{"formula": "monoclinic In₂Ge₂O₇", "xc": "PBEsol", "electron effective mass [m₀]": 0.24}
{"formula": "HgZn₃S₃Se", "sg": "Amm2", "xc": "PBEsol", "electron effective mass [m₀]": 0.11}
{"formula": "C₁₆F₈I₂", "sg": "P2₁/c", "xc": "r²SCAN+D3(BJ)", "remark": "doubtful", "electron effective mass [m₀]": 2.55}
{"formula": "SnInNaTe₄", "sg": "I4̄", "xc": "HSE06", "electron effective mass [m₀]": 0.50}
{"formula": "BiBaTe₂F", "sg": "C2/m", "xc": "rVV10", "electron effective mass [m₀]": 0.29}
{"formula": "SbNi₂GaO₆", "sg": "R3", "xc": "r2SCAN", "electron effective mass [m₀]": 0.32}
{"formula": "zinc-blende SiGe", "sg": "F-43m", "xc": "GFN1-xTB (tight binding)", "electron effective mass [m₀]": 0.31}
{"formula": "MgPbMo2O8", "sg": "I-4", "xc": "HSE06", "electron effective mass [m₀]": 1.33}
{"formula": "C27H22N2O", "sg": "P-1", "case": "at 2 GPa", "xc": "r²SCAN+D3(BJ)", "remark": "doubtful: the cell isn't fully relaxed", "electron effective mass [m₀]": 2.03}
{"formula": "C₂H₆N₁₀O₂", "sg": "P1̄", "xc": "r²SCAN-L", "remark": "doubtful", "electron effective mass [m₀]": 3.32}
{"formula": "C9H4Cl3IO", "sg": "P-1", "case": "at 1.5 GPa", "xc": "r²SCAN+D3(BJ)", "remark": "doubtful", "electron effective mass [m₀]": 2.34}
{"formula": "Zn₃Mg₂Se₄Te", "sg": "Imm2", "xc": "PBEsol", "electron effective mass [m₀]": 0.13}